Calculated properties

crystal  symmetry  case  functional  remark  E_vac − EF [eV]  experiment
YRh2Zn4(100)  P4_2/mnm, No. 136  3.7 Å thick  optB88-vdW  -  4.29  -
Mg4IrPtSi2(11-20)  P-6m2, No. 187  4.2 Å thick  rMS-RPBEl  -  3.86  -
Ta2MoN3(10-10)  P-62m, No. 189  13.4 Å thick  HSEsol  -  4.79  -
Zr2Se(11-20)  P6_3/mmc, No. 194  3.5 Å thick  r²SCAN+SOC  -  4.16  -
L10 VRh(110)  -  9.5 Å thick  HSE06 hybrid DFT  -  4.49  -
TiNiSi-type TiPtGe(010)  -  5.8 Å thick  DFT (PBEsol)  -  4.56  -
YbPb  P4/mmm  (110) surface, 5.0 Å film  HSE06 hybrid DFT  -  2.81  -
Mg3Pt7  -  (100)-oriented film, parent-cubic {110} orientation, thickness of about 14 Å, with replacement of the outermost magnesium by cadmium  r2SCAN meta-GGA  -  4.58  -
Ag2Te3  Immm  (001) surface, 14.9 Å film  r²SCAN+SOC  -  5.09  -
beta-ZrSi(100)  Cmcm, No. 63  11.2 Å thick  BLYP  -  3.60  -
LaAs2(010)  P2_1/c, No. 14  3.4 Å thick  r2SCAN meta-GGA  doubtful  3.56  -
PdAu4Al(010)  Amm2, No. 38  8.0 Å thick  N12  -  4.51  -
In2Sn5(100)  Immm, No. 71  8.4 Å thick  WC  -  3.93  -
HfN(10-10)  P6_3/mmc, No. 194  5.4 Å thick  vdW-DF-cx  doubtful  3.40  HfN (Fm-3m): work function = 3.7 eV
V2MoS6  C2/m, No. 12  nanosheet, 2L  vdW-DF2  -  5.79  -
LaRh2SbAs(100)  P4/nmm, No. 129  8.8 Å thick  HSE06 hybrid DFT  -  4.04  -
LaZn2In  -  (001) film, about 8 Å thick (on the ordered crystal's own axes), with Al for the outermost In  BEEF-vdW  -  3.48  -
Co4ZnGa3(11-20)  R-3m, No. 166  8.0 Å thick  r2SCAN meta-GGA  doubtful: the cells may be in different spin or electronic states, so their differences needn't come from the stated change  4.87  -
Ti2RhC(11-20)  R-3m, No. 166  5.9 Å thick  r²SCAN+SOC  -  3.52  -
RhNi3(111)  Pm-3m, No. 221  4.1 Å thick  PBEsol+SOC  -  5.19  -
Ti2PtNi2(100)  P4/mbm, No. 127  10.1 Å thick  HSE06 hybrid DFT  -  3.94  -
PtSbSe(11-20)  P3m1, No. 156  7.8 Å thick  r2SCAN meta-GGA  -  4.72  -
MgZrAl  -  (10-10)-oriented film, about 14 Å thick, orientation given in the ordered crystal's axes, with silicon in place of the outermost aluminum  HSE06 hybrid DFT  -  3.91  -
Ca5Zn4Ga  P4/mmm  (101) surface, 3.5 Å film  r²SCAN+SOC  -  3.07  -